Simulation summary

According to DFT (r2SCAN), ordered Cd0.5Zn0.5Se (P3m1, no. 156) has a lattice constant a of 4.153 Å, a lattice constant c of 6.884 Å, a density of 5.422 g/cm³, a mean distance to the nearest neighbour of 2.506 Å and a shortest distance between two atoms of 2.450 Å.